First-principles data

Calculations on W2MoS4Se2 (space group Cm) with GFN1-xTB (tight binding) yield a V/N of 17.7 Å³ per atom. Calculations on AlTaO4 (space group I41md) (-1.5% biaxial strain in the (001) plane) with PET-OMat-S (machine-learned potential) yield an energy relative to the unstrained structure of 5.640 meV per atom and a mean in-plane stress σ∥ (positive = tensile) of -5.751 GPa. With PBEsol+D3(BJ), we obtain for InBP2 (space group P-4m2) an enthalpy of formation of 0.06 eV atom⁻¹. Calculations on PtCo4Fe3 (space group I4/mmm, tetragonal) with DFT (LDA) yield a V/N of 11.1 Å³ per atom. Calculations on hafnium zirconate (HfZrO4) (space group Cmmm, orthorhombic) (under biaxial strain of +1.5% in the (001) plane) with GLLB-SC yield a mh* (harmonic average over directions) of 2.371 m₀. Calculations on Co2Ir (space group P3m1, trigonal) (-3% equibiaxial strain in (0001), other strain components zero) with DFT-PBE yield a density of states within about 0.4 eV of the Fermi energy of 1.116 states/eV per atom, a highest spin moment of any atom of 1.655 Bohr magnetons, an energy relative to the unstrained structure of 48.60 meV per atom and a mean in-plane stress σ∥ (positive = tensile) of -22.62 GPa. With DFT (LDA), we obtain for platinum disulphide (PtS2) (space group P-3m1, trigonal) a K0 of 87 GPa. Calculations on Au3RbSe2 (space group P-3m1, trigonal) (under biaxial strain of +1.2% in the (0001) plane) with revPBE yield a calculated min. direct gap of 2.335 eV. Calculations on Pb2RuLi (space group Fm-3m, cubic) with MS2 yield a V/N of 18.8 Å³ per atom. With DFT-PBE, we obtain for Ni3Pt2Co4Fe5 (space group P4mm, tetragonal) a magnetic moment of 1.68 Bohr magnetons per atom. Calculations on MgZn3S2Se2 (space group P3m1) (+3% uniaxial strain along [1-100]) with rSCAN yield a calculated band gap of 1.99 eV. Calculations on FeLaS3 (space group R3m, rhombohedral) (6 GPa) with DFT-PBE yield a density of states within about 0.4 eV of the Fermi energy of 0.674 states/eV per atom and a highest spin moment of any atom of 2.007 Bohr magnetons.